Calculated properties

When an ordered monolayer of the carboxylic acid C19H38O2 (R-COOH → RCOO* + ½ H2, R = octadecyl) on bare TiN(100) (4.48 molecules per nm², 2 per cell) is calculated with rev-vdW-DF2 (remark: this kind of calculation missed its lab check; such changes were mostly too negative), the change in work function on coating is 0.08 eV. We ran r2SCAN+rVV10 on rev-vdW-DF2 geometries on an ordered monolayer of the thiol C11H25NS (R-SH → RS* + H*, R = 11-aminoundecyl, H* on a surface anion) on rutile TiO2, clean (110) surface (2.61 molecules/nm², 1 per cell) (remark: this kind of calculation missed its lab check; sensitive to the slab's thickness; such changes were mostly too negative) and found that its change in work function on coating (the step in the vacuum level, with no band bending) is -1.40 eV. We ran optB88-vdW on rev-vdW-DF2 geometries on an ordered monolayer of the carboxylic acid C7HF5O2 (R-COOH → RCOO* + ½ H2, R = pentafluorophenyl) on bare Ta(110) (4.35 molecules per nm², 2 per cell) (remark: this kind of calculation missed its lab check; such changes were mostly too negative; noisy by about 0.05 eV; a carboxylate has bent over, and binds through its carbon too) and found that its change in work function on coating is 0.52 eV. We ran r2SCAN+rVV10 on rev-vdW-DF2 geometries on an ordered monolayer of the phosphonic acid C6H6F9O3P (R-PO(OH)2 → RPO3H* + ½ H2, R = 1H,1H,2H,2H-perfluorohexyl) on bare Co(0001) (3.17 molecules per nm², 1 per cell) (remark: this kind of calculation missed its lab check; such changes were mostly too negative) and found that its change in work function on coating is -0.28 eV. When an ordered monolayer of the phosphonic acid C6H7O3P (R-PO(OH)2 → RPO3* + H2, R = phenyl) on clean aluminum (111) surface (4.84 molecules/nm², 2 per cell) is calculated with optB88-vdW on rev-vdW-DF2 geometries (remark: this kind of calculation missed its lab check; such changes were mostly too negative; noisy by about 0.05 eV; a thicker slab binds a little more weakly; the molecules pull a cation off the surface, and may etch it), the change in work function on coating is -1.74 eV. We ran r2SCAN+rVV10 on rev-vdW-DF2 geometries on an ordered monolayer of the aminosilane C22H49NSi (O-H* + R-SiMe2(NMe2) → O-SiMe2R* + HNMe2, R = octadecyl) on hydroxylated monoclinic HfO2(-111), with 2.3 terminal OH and 2.3 bridging OH per nm² (2.29 molecules per nm², 1 per cell) (remark: this kind of calculation missed its lab check; such changes were mostly too negative) and found that its change in work function on coating (the step in the vacuum level, with no band bending) is -0.35 eV. When an ordered monolayer of the thiol C18H38S (R-SH → RS* + ½ H2, R = octadecyl) on bare WC(0001), ending in W (3.9 molecules per nm², 2 per cell) is calculated with BEEF-vdW on rev-vdW-DF2 geometries (remark: this kind of calculation missed its lab check; such changes were mostly too negative), the change in work function on coating is -2.12 eV. We ran r2SCAN+rVV10 on rev-vdW-DF2 geometries on an ordered monolayer of the carboxylic acid C11H5F17O2 (R-COOH → RCOO* + H*, R = 1H,1H,2H,2H-perfluorodecyl, H* on a surface anion) on bare (001) surface of the monoclinic polymorph of ZrO2 (2.48 molecules/nm², 2 per cell) (remark: this kind of calculation missed its lab check; such changes were mostly too negative; the surface may rebuild to a lower form; includes a rearrangement of the surface) and found that its change in work function on coating (the step in the vacuum level, with no band bending) is -0.38 eV.